r2SCAN run on Co2CrAl in Fm-3m, (111) surface, ending in half a plane of Al over Co finished: site-projected magnetic moment of the outermost Co atoms = 1.57 μ_B, site-projected magnetic moment of the outermost Cr atoms = 1.90 μ_B
r2SCAN run on (10-10) hexagonal MnTa4S8 surface in No. 194, Ta-terminated, with 2 S beneath finished: site-projected magnetic moment of the outermost Mn atoms = 4.03 μ_B
r2SCAN run on (010) orthorhombic EuNi2P4 surface in No. 70, terminated by 2 P, with EuNi2 beneath finished: site-projected magnetic moment of the outermost Eu atoms = 6.84 μ_B
r²SCAN+U run on Ni(BF4)F in C2/c, (100) surface, ending in F over NiBF3 finished: site-projected magnetic moment of the outermost Ni atoms = 1.72 μ_B
r2SCAN run on (110) monoclinic Co5Ga surface in No. 12, terminated by a half-occupied layer of Ga, with Co beneath finished: site-projected magnetic moment of the outermost Co atoms = 2.04 μ_B
r2SCAN run on (001) orthorhombic CrP surface in No. 62, P-terminated, with Cr beneath finished: site-projected magnetic moment of the outermost Cr atoms = 2.46 μ_B
r²SCAN+rVV10 run on (100) cubic K9Fe2S7 surface in No. 198, K-terminated, with KS beneath finished: site-projected magnetic moment of the outermost Fe atoms = 3.63 μ_B
r²SCAN+U run on Sr2MoO4 in Pbca, (100) surface, ending in half a plane of O over Sr2MoO2 finished: site-projected magnetic moment of the outermost Mo atoms = 0.86 μ_B
r2SCAN run on (310) tetragonal V5Sb4 surface in No. 87, Sb-terminated, with V, Sb and V beneath finished: site-projected magnetic moment of the outermost V atoms = 1.99 μ_B
r2SCAN run on (010) alpha-CuNb2O6 surface, terminated by a half-occupied layer of Cu, with O, O, Nb, O, O, Nb, O, O and Cu beneath finished: site-projected magnetic moment of the outermost Cu atoms = 0.62 μ_B
r2SCAN run on (010) monoclinic Ca2FePtO6 surface in No. 14, terminated by 2 O, with Ca beneath finished: site-projected magnetic moment of the outermost Fe atoms = 2.78 μ_B
r²SCAN+U run on Fe2TiO5 in Cmcm, (100) surface, ending in half a plane of Fe2TiO5 over Fe2TiO5 finished: site-projected magnetic moment of the outermost Fe atoms = 3.82 μ_B
r2SCAN run on (10-11) rhombohedral NiPt2Ag surface in No. 166, terminated by a half-occupied layer of Ni, with Pt beneath finished: site-projected magnetic moment of the outermost Ni atoms = 1.02 μ_B
r²SCAN+U run on NiSb2O6 in P42/mnm, (110) surface, ending in 3 O over Ni2Sb4O6 finished: site-projected magnetic moment of the outermost Ni atoms = 1.67 μ_B
r2SCAN run on (100) cubic GaCr4S8 surface in No. 216, terminated by 2 S, with Cr2S2 beneath finished: site-projected magnetic moment of the outermost Cr atoms = 2.54 μ_B
r²SCAN+rVV10 run on (10-10) trigonal Ba4Cr2US9 surface in No. 150, S-terminated, with a half-occupied layer of S and Ba beneath finished: site-projected magnetic moment of the outermost Cr atoms = 2.55 μ_B, site-projected magnetic moment of the outermost U atoms = 1.76 μ_B
r²SCAN+U run on (010) monoclinic AlVW2O8 surface in No. 13, terminated by 4 O, with AlV beneath finished: site-projected magnetic moment of the outermost V atoms = 1.58 μ_B, site-projected magnetic moment of the outermost W atoms = 0.38 μ_B
r2SCAN run on Lu6FeSb2 in P-62m, (10-10) surface, ending in Lu over Sb finished: site-projected magnetic moment of the outermost Fe atoms = 2.35 μ_B
r2SCAN run on (105) tetragonal Sc5IrIn4 surface in No. 123, Sc-terminated, with Sc3IrIn4 beneath finished: site-projected magnetic moment of the outermost Sc atoms = 0.00 μ_B
r²SCAN+U run on huanghoite-(Ce) (BaCe(CO3)2F), (10-14) surface plane, O-terminated, with 2 O (out of CO2), a half-occupied layer of C, C (out of CO2), 2 O, F and O beneath finished: site-projected magnetic moment of the outermost Ce atoms = 0.94 μ_B
r2SCAN run on (010) orthorhombic Co3Ga surface in No. 59, terminated by a half-occupied layer of Co, with CoGa beneath finished: site-projected magnetic moment of the outermost Co atoms = 1.94 μ_B
r²SCAN+U run on (110) tetragonal Mg4VO5 surface in No. 87, terminated by a half-occupied layer of VO, with MgO beneath finished: site-projected magnetic moment of the outermost V atoms = 2.14 μ_B
r2SCAN run on Ce3CuGeS7 in P63, (10-10) surface, ending in S over S and Ce finished: site-projected magnetic moment of the outermost Ce atoms = 1.01 μ_B
r²SCAN+U run on (11-2) monoclinic CaTiF5 surface in No. 15, F-terminated, with F and F beneath finished: site-projected magnetic moment of the outermost Ti atoms = 0.70 μ_B